Calculated properties

Within PBEsol+D3, Br substituting for Te (site 2 of 4) in HgZn5Te6 (R3) (1 in 12) (remark: doubtful) is found to have a substitution energy E_sub of 0.68 eV. Se substituting for O (site 2 of 5) in Y3WO7 (C2221) (1 in 28) was studied in r2SCAN, where its substitution energy E_sub equals 5.47 eV. Bi substituting for In in antiperovskite La3InO (Pm-3m) (1 in 8) was studied in LDA (remark: doubtful: it includes the strain energy of another functional's geometry), where its substitution energy E_sub equals -0.69 eV. Within PBEsol, niobium-site tungsten (site 1 of 2) in Nb₄ZnAlC₂ (P6̄m2) (substitution level 1/16) is found to have a substitution energy E_sub of 0.95 eV. Within r2SCAN, Cu substituting for Co in TaCo3 (P63/mmc) (1 in 18) is found to have a substitution energy E_sub of 0.25 eV. Sb substituting for P (site 1 of 6) in Ga7P6As (Cm) (1 in 12) was studied in HSE06 (remark: doubtful: it includes the strain energy of another functional's geometry), where its substitution energy E_sub equals 0.95 eV. Within PET-OMat-S+D3(BJ) (machine-learned potential), arsenic-site sulfur (next to 1 Al and 3 Ga) in Ga₂Al₂AsSb₃ (Pm) (substitution level 1/4) is found to have a substitution energy E_sub of -0.28 eV. Te substituting for S (site 4 of 6) in ZrSn4S6Se4 (P3m1) (1 in 18) was studied in r2SCAN+rVV10 (remark: doubtful: it includes the strain energy of another functional's geometry), where its substitution energy E_sub equals 0.83 eV. Within PBEsol, As substituting for Te in CaLaCuSe2Te (Cmcm) (1 in 6) is found to have a substitution energy E_sub of 1.23 eV. W substituting for Zr (site 1 of 2) in Zr3Ti2N5 (C2/m) (1 in 15) was studied in MACE-MPA-0 (machine-learned potential), where its substitution energy E_sub equals 2.93 eV. Within rVV10, Rh substituting for Ge in GeBi2Te4 (R-3m) (1 in 4) is found to have a substitution energy E_sub of 0.57 eV. Rb substituting for Ba in BaTeSe2 (P4mm) (1 in 8) was studied in rMS-RPBEl (remark: doubtful: it includes the strain energy of another functional's geometry), where its substitution energy E_sub equals 2.18 eV.